- InSbSe2 (I4/mcm): DFT (LDA) formation energy per atom -0.09 eV atom⁻¹
- trigonal TaWMoN<sub>3</sub> (P3m1, no. 156): PET-MAD-S 1.6 (machine-learned potential) formation energy per atom -0.63 eV atom⁻¹
- tetragonal AgBiO<sub>2</sub> (P4mm, no. 99): PBE+D4 formation energy per atom -0.63 eV atom⁻¹
- hexagonal titanium(III) phosphide (P-6m2, no. 187): DFT-r2SCAN (remark: doubtful: it includes the strain energy of another functional's geometry) formation energy per atom -1.11 eV atom⁻¹; vs measured: TiP (hexagonal, P63/mmc): formation enthalpy = -283 kJ/mol (298 K)
- Re2Mo2S3Te5 (Pm): DFT-r2SCAN (remark: doubtful: it includes the strain energy of another functional's geometry) formation energy per atom -0.33 eV atom⁻¹
- trigonal MgPbZnS<sub>3</sub> (P3m1, no. 156): DFT-PBEsol formation energy per atom -0.81 eV atom⁻¹
- rhombohedral In<sub>2</sub>PN (R3m, no. 160): PET-OMat-S (machine-learned potential) formation energy per atom 0.07 eV atom⁻¹
- trigonal InGa<sub>2</sub>BAs<sub>4</sub> (P3m1, no. 156): DFT-PBE formation energy per atom -0.01 eV atom⁻¹
- trigonal ordered Sn<sub>0.25</sub>Si<sub>1.75</sub>GeC (P3m1, no. 156): rev-vdW-DF2 formation energy per atom 0.17 eV atom⁻¹
- 1T-titanium(IV) selenide: PBE+D3(BJ) formation energy per atom -1.12 eV atom⁻¹
- hexagonal HfV<sub>4</sub>C<sub>3</sub> (P6<sub>3</sub>/mmc, no. 194): DFT-PBEsol formation energy per atom -0.45 eV atom⁻¹
- rhombohedral TaNbHf<sub>3</sub>Mn (R3m, no. 160): DFT (LDA) (remark: doubtful: it includes the strain energy of another functional's geometry) formation energy per atom 0.18 eV atom⁻¹
- orthorhombic InAgO (Cmme, no. 67): DFT-PBEsol (remark: doubtful: it includes the strain energy of another functional's geometry) formation energy per atom -0.29 eV atom⁻¹
- orthorhombic AuMn<sub>2</sub>TiO<sub>4</sub> (Pmmm, no. 47): DFT (LDA) formation energy per atom -1.49 eV atom⁻¹
- rhombohedral Mg<sub>3</sub>Zn<sub>4</sub>O<sub>7</sub> (R3m, no. 160), R3m atomic arrangement with 29% mixed pairs: MACE-MPA-0 (machine-learned potential) formation energy per atom -2.07 eV atom⁻¹
- cubic pyrochlore calcium pyrotantalate: DFT-PBEsol formation energy per atom -3.12 eV atom⁻¹
- trigonal ordered Hg<sub>0.5</sub>Zn<sub>0.5</sub>Te (P3m1, no. 156): SevenNet-l3i5 (machine-learned potential) formation energy per atom -0.31 eV atom⁻¹
- tetragonal Cs<sub>4</sub>TiSnCl<sub>12</sub> (P4/mmm, no. 123): DFT-r2SCAN (remark: doubtful: it includes the strain energy of another functional's geometry) formation energy per atom -1.96 eV atom⁻¹
- orthorhombic NbSe<sub>2</sub>F (P2<sub>1</sub>2<sub>1</sub>2<sub>1</sub>, no. 19): SevenNet-l3i5 (machine-learned potential) formation energy per atom -1.20 eV atom⁻¹
- hexagonal ThIrZn (P-62m, no. 189): DFT (LDA) (remark: doubtful: it includes the strain energy of another functional's geometry) formation energy per atom -0.70 eV atom⁻¹
- monoclinic ZrPtS<sub>4</sub> (P2/m, no. 10): PBE+D3(BJ) formation energy per atom -0.96 eV atom⁻¹
- orthorhombic ordered In<sub>0.5</sub>Ga<sub>0.5</sub>As<sub>0.5</sub>Sb<sub>0.5</sub> (Pmm2, no. 25): DFT-PBE formation energy per atom -0.18 eV atom⁻¹
- monoclinic Ga<sub>7</sub>BAs<sub>8</sub> (Pm, no. 6): DFT-PBEsol formation energy per atom -0.23 eV atom⁻¹
- rhombohedral Y<sub>2</sub>Hf<sub>3</sub>C<sub>4</sub>P (R3m, no. 160): PET-MAD-S 1.6 (machine-learned potential) formation energy per atom -0.92 eV atom⁻¹